Calculated properties

Ti_{i} in c-BN was studied in hybrid DFT (HSE06) (remark: a lower state may be missing; less sure for a partly filled d or f shell; the host's gap may be too narrow; this method missed its lab check), where its transition level above valence band (+4/+3) equals 0.62 eV, its transition level below conduction band (+4/+3) equals 5.17 eV, its transition level above valence band (+3/+2) equals 1.46 eV and its transition level below conduction band (+3/+2) equals 4.33 eV. Within rev-vdW-DF2, subsurface interstitial N under the ferromagnetic Co(0001) surface (areal nitrogen concentration 2.1 nm⁻², lowest-energy configuration with the atom in the first 2.15 Å below the surface) is found to have a vibrational frequency of N in the fixed host (lowest of three modes) of 501 cm⁻¹, a vibrational frequency of N in the fixed host (middle of three modes) of 548 cm⁻¹ and a vibrational frequency of N in the fixed host (highest of three modes) of 552 cm⁻¹.